the reaction Al(N(CH3)2)2* + RuCl4* → Al(N(CH3)2)2Cl* + RuCl3* on Al/Ru-terminated RuAl(110) by rev-vdW-DF2 => Ru-Cl bond length in the transition state (breaking bond) 2.55 angstrom, length of the forming Al-Cl bond in the transition state 2.69 angstrom, abs(ν$_{imag}$) at the TS, rigid slab 30 cm⁻¹, q$_{ads}$(TS), net Bader charge -1.25 e, ZPE correction to the forward barrier -0.02 eV